Computed values

Task: estimate the PBEsol+U result for Cs3ScF6 (Fm-3m) (fixed Cs3TbF6 cell).
Answer: effective mass of electrons 0.48 m₀

Task: estimate the rev-vdW-DF2 result for GaBr2 (C2/m) (under 6 GPa).
Answer: 50th-percentile optical transition energy 5.971 eV

Task: estimate the GGA-PBEsol result for Zn6SSe2Te3 (Amm2).
Answer: bulk modulus 58 GPa

Task: estimate the LDA result for PdCo3Au3In5 (P3m1).
Answer: net spin moment 0.17 μ_B/atom

Q: What does MACE-MPA-0 (machine-learned potential) give for Ba3La6CoNi2 (P-31m) (remark: without LO-TO splitting)?
A: The maximum zone-center phonon frequency (no LO-TO splitting) is 135 cm⁻¹.

Q: What does GGA-PBEsol give for InAl2As2Sb (Cm) (fixed InAl2P2Sb cell)?
A: The bulk modulus is 82 GPa.

Task: estimate the OFR2 result for Na2YLaO4 (P2/m).
Answer: formation enthalpy -2.80 eV atom⁻¹

Task: estimate the HSE06 result for Sc2AuIn8 (P4/mmm).
Answer: formation enthalpy -0.29 eV atom⁻¹

Q: What does HSE06 give for W2Pb2S5Se3 (P3m1) (under 2 GPa)?
A: The calculated bandgap is 0.00 eV.

Task: estimate the HSE06 result for Mg2HgZnS4 (R3m) (ordering with R3m symmetry, 30% of pairs unlike).
Answer: calculated bandgap 2.05 eV

Q: What does r2SCAN+rVV10 give for NiNb2Se6 (C2/m)?
A: The volume is 21.8 Å3/atom.

Q: What does r²SCAN give for TiNiSi2 (Pmn21)?
A: The density is 5.267 g/cm³, the average nearest-neighbour interatomic distance is 2.404 Å, the cell length a is 3.771 Å, the unit-cell parameter b is 5.491 Å, the c is 4.956 Å and the mean bond length between the Ti site and its 10 nearest neighbours is 2.699 Å.

Q: What does PBEsol+SOC give for FeTe (Fm-3m) (on the lattice of GaTe)?
A: The calculated bandgap is 0.00 eV.

Q: What does r2SCAN+rVV10+SOC give for Si4H8N2S2 (C2/c)?
A: The formation enthalpy is -0.22 eV atom⁻¹.

Q: What does GGA-PBEsol give for NbRuCoAl (F-43m)?
A: The calculated bandgap is 0.00 eV.

Q: What does r2SCAN+rVV10 give for GeC (P63/mmc)?
A: The calculated bandgap is 0.63 eV.

Q: What does HSE06 give for MgLa2C2 (I4/mmm) (remark: doubtful: it includes the strain energy of another functional's geometry)?
A: The formation enthalpy is 0.12 eV atom⁻¹.

Q: What does GGA-PBEsol give for Zn3CdBi (P21/m) (remark: without LO-TO splitting)?
A: The maximum zone-center phonon frequency (no LO-TO splitting) is 168 cm⁻¹.

Task: estimate the HSE06 result for Rb2BaIrO4 (P-4m2).
Answer: formation enthalpy -1.54 eV atom⁻¹

Task: estimate the r²SCAN result for SrPd2O6 (P-31m).
Answer: calculated bandgap 0.00 eV

Task: estimate the GGA-PBEsol result for In4NPSb2 (R3m).
Answer: volume 27.0 Å3/atom

Q: What does r²SCAN give for LaAu2ZnGe (P4/nmm) (on the lattice of LaAu2ZnSn) (remark: doubtful)?
A: The average DOS within approximately ±0.2 eV of the Fermi level is 0.391 states/eV per atom.

Q: What does PET-OMat-S (machine-learned potential) give for Nb5MoMn4 (P4/mmm)?
A: The formation enthalpy is -0.11 eV atom⁻¹.

Q: What does GGA-PBEsol give for MgIrSn2 (Cmcm)?
A: The formation enthalpy is -0.37 eV atom⁻¹.

Task: estimate the GGA-PBEsol result for TaMnPt2 (I4/mmm).
Answer: volume 14.7 Å3/atom

Task: estimate the PET-OMat-S (machine-learned potential) result for MoCr2C (Cmcm).
Answer: volume 10.6 Å3/atom

Task: estimate the PET-MAD-S 1.6 (machine-learned potential) result for Au2CuSb (P4/mmm).
Answer: C44 13.66 GPa, VRH Poisson's ratio 0.449, v_L (polycrystal) 3.063 km/s, polycrystalline shear wave velocity 0.929 km/s and θ_D from the mean sound velocity 119.6 K

In experiments on unstrained GeO2 (amorphous), the refractive index is 1.607 (at 589 nm).
Task: estimate the GGA-PBEsol result for GeO2 (Pbca) (fixed TiO2 cell).
Answer: strong optical absorption onset E_onset at 10 μm⁻¹ 3.508 eV, reflectivity at 589 nm 16.14 %, RI at 589 nm 2.326, extinction coefficient k at 589 nm 0.179, RI at 193 nm 2.183 and extinction coefficient k at 193 nm 0.792

Q: What does HSE06 give for La2GaO2 (I4/mmm)?
A: The formation enthalpy is -2.41 eV atom⁻¹.

Task: estimate the PET-OMat-S (machine-learned potential) result for Sr3Fe2O4F2 (I4/mmm).
Answer: min. optical phonon freq. at Γ (imag. as negative) -74.66 cm⁻¹

Task: estimate the GGA-PBEsol result for HgZn3S2Te2 (R3m).
Answer: volume 24.8 Å3/atom

Task: estimate the r²SCAN result for In5GaP3Sb3 (Pmm2).
Answer: density 5.224 g/cm³, average nearest-neighbour interatomic distance 2.630 Å, cell length a 4.343 Å, unit-cell parameter b 4.360 Å, c 18.50 Å and mean bond length between the P site and its 4 nearest neighbours 2.580 Å